DFT results

1. Al3RhO6 (R32): r2SCAN+rVV10 magnetic moment per atom 0.0 μ_B/atom
2. BiAl2I7 (P21/m): r2SCAN+D4 magnetic moment per atom 0.0 μ_B/atom
3. AsNaTe2 (C2/c, No. 15): r2SCAN meta-GGA V/N 32 Å3/atom
4. AsLiMn2O6 (P1, No. 1): r2SCAN+U formation energy -1.9 eV per atom
5. Cs3H6In (Fm-3m, No. 225): r2SCAN meta-GGA formation energy -0.2 eV per atom
6. CuIrS2 (Pnma, No. 62): HSE06 hybrid DFT calculated lowest direct bandgap 1.83 eV, bandgap calculated with spin–orbit coupling (SOC) 1.47 eV
7. ClI5Zr3 (C2/m, No. 12): r2SCAN+rVV10 magnetic moment per atom 0.0 μ_B/atom
8. LuNaO8W2 (P2, No. 3): r2SCAN meta-GGA r2SCAN high-frequency relative permittivity 4.13
9. BaCaFe2O5 (P4/mmm, No. 123): r2SCAN meta-GGA calculated energy band gap 1.4 eV
10. CoCrMoO6 (P42nm, No. 102): r2SCAN+rVV10 density 5.72 g/cm³, energy above the convex hull of competing phases 26 meV per atom, cohesive energy 5.52 eV per atom
11. Co4LaZn (P-6m2, No. 187): r2SCAN meta-GGA formation energy 0.0 eV per atom
12. Ag2BaSe4Sn (I222, No. 23): r2SCAN meta-GGA formation energy -0.9 eV per atom